Calculated properties

## thermal ALD of MoSi2 by sequential MoCl4 and then SiH2I2 exposures on Mo/Si-terminated tetragonal-phase MoSi2(110), doses: 10 Pa for 2 s then 100 Pa for 10 s, with 5 s purges
a mean-field microkinetic model on r2SCAN+rVV10//rev-vdW-DF2 (worse than guessing on published processes) results
remark: this model missed its lab check; some by-products' volatility is assumed; self-limited growth; the amount may depend on the film's assumed reach; the outcome rests on a by-product's vapour pressure, which is very unsure
net Mo growth per cycle (400 °C): 17 atoms/nm²
net Si growth per cycle (400 °C): 35 atoms/nm²

## Mo(CH2CHCHCH2)3/H2O thermal ALD process for Mo on Mo(110), doses: 10 Pa for 2 s then 100 Pa for 10 s, with 5 s purges
a mean-field microkinetic model on r2SCAN+rVV10//rev-vdW-DF2 (worse than guessing on published processes) results
remark: this model missed its lab check; the precursor already loosens a ligand as it lands; the model has no sink for the precursor's carbon, so any that stays limits growth; saturation is unsure, as dense layers rebuild the surface; no growth of Mo, with solid C favoured; that may be false, as this functional puts deposition too far uphill
net Mo growth per cycle (300 °C): 0.0075 atoms/nm²

## thermal (non-plasma) ALD of Mo2N on the Mo/N-terminated β-Mo2N(001) surface, MoO2Br2 first, then NH3, then H2, doses: 10 Pa for 2 s then 100 Pa for 10 s then 100 Pa for 10 s, with 5 s purges
a mean-field microkinetic model on RPBE//rev-vdW-DF2 (worse than guessing on published processes) results
remark: this model missed its lab check; the model lacks some of a nitride's states, so a lack of growth may be false; saturation is unsure, as dense layers rebuild the surface; no growth of Mo2N; that may be false, as this functional puts deposition too far uphill
net Mo growth per cycle (100 °C): 0.00 atoms/nm²
net N growth per cycle (100 °C): 0.00 atoms/nm²
net Mo growth per cycle (200 °C): 0.00 atoms/nm²
net N growth per cycle (200 °C): 0.018 atoms/nm²
net Mo growth per cycle (300 °C): 0.012 atoms/nm²
net N growth per cycle (300 °C): 0.012 atoms/nm²